First-principles data

[HSE06] Sr₄BiTe₂Br(1 0 0) surface (I4/mmm), 13.2 Å film: calculated band gap = 1.8 eV
[PBEsol] LaYGe3 (Cmcm), (001) surface, 4.0 Å film: surface energy = 1.1 J/m²
[r2SCAN] Hf₃Mn₂Ag(1 1 0) surface (P4/mmm), 8.8 Å film: density of states within about 0.2 eV of the Fermi level = 0.792 states/eV per atom, spin polarisation near the Fermi level = -45.02 %, largest spin moment on one atom = 2.950 μB
[PBEsol] Mg₂Au₃Bi(1 0 1) surface (P4/mmm), 15.8 Å film: surface energy = 1.0 J/m²
[r2SCAN] AgCu3 (P4/mmm): density of states within about 0.2 eV of the Fermi level = 0.289 states/eV per atom
[r2SCAN+SOC] Ba₄Zn₆TlGaSn₈ (I4̄2m): density of states within about 0.4 eV of the Fermi level = 0.258 states/eV per atom, energy of mixing from Ba2Zn3GaSn4 and Ba2Zn3TlSn4 in the P-4m2 structure = -2.449 meV/atom
[PBEsol] Sn₃Ge₄ (C2/m): formation energy = 0.0 eV per atom
[PBEsol] KAlSiO₄ (I4̄), Ge_Al center, 1 in 4: net spin moment of the cell = 1 μB, largest spin moment on one atom = 0.271 μB
[HSE06] YZn₂Al₂ (Fmmm): density of states within about 0.4 eV of the Fermi level = 0.221 states/eV per atom
[PBEsol] Pt₆Cu₅Sb (Immm): formation energy = -0.2 eV per atom
[PBEsol] Ir₃PtGa₄ (P4/mmm), neutral V_Ga center (14-fold site), 32-atom cell, from the pure elements: formation energy = 2.0 eV
[r2SCAN] BaPdInSn₂ (I4mm): lattice constant a = 4.901 Å, lattice constant c = 11.35 Å, density = 7.261 g/cm³, mean distance to the nearest neighbour = 2.875 Å, shortest distance between two atoms = 2.682 Å
[PET-OMAD-S (machine-learned potential)] ordered SnZr₀.₅Ti₀.₅S₂Se₂ (P1̄) (remark: doubtful: it includes the strain energy of another functional's geometry): formation energy = -0.8 eV per atom
[r2SCAN] Zr₃Nb₂N₅ (C2/m): lattice constant a = 10.68 Å, lattice constant b = 3.192 Å, lattice constant c = 7.769 Å
[mTASK] MgTi₂Nb (P4/mmm): density of states within about 0.2 eV of the Fermi level = 1.039 states/eV per atom, mean Fermi velocity = 2.981 10⁵ m/s
[r2SCAN+SOC] HfNb₂VC₄(1 0 0) surface (I4/mmm), 11.1 Å film (remark: doubtful: it includes the strain energy of another functional's geometry): surface energy = 1.5 J/m²
[r2SCAN+D4] SrAg3Ga2 (C2/m), (110) surface, 8.2 Å film: density of states within about 0.2 eV of the Fermi level = 0.516 states/eV per atom
[PBEsol+D3(BJ)] Cs2CuAuCl6 (I4/mmm): formation energy = -1.4 eV per atom
[LDA] Sc₈P₃S₄O (R3̄m): density of states within about 0.4 eV of the Fermi level = 0.413 states/eV per atom
[N12] Na₂CN₂(0 1 0) surface (C2/m), 14.8 Å film: electron affinity = 1.4 eV
[PBEsol] Ti3Co8Al (Pmmm) (remark: doubtful: the average over energy may be far from the value at the Fermi level itself, and can even change the other way): density of states within about 0.4 eV of the Fermi level = 1.141 states/eV per atom
[r2SCAN+rVV10] MgZrGe₂O₇ (C2), neutral V_O center (site 3 of 4), 33-atom cell, from the pure elements: formation energy = 3.2 eV
[r2SCAN+SOC] TiMo3Te8 (Cm): density of states within about 0.4 eV of the Fermi level = 0.434 states/eV per atom
[PBEsol] Ni₆Ge₂Si (P6̄2m): density of states within about 0.2 eV of the Fermi level = 0.319 states/eV per atom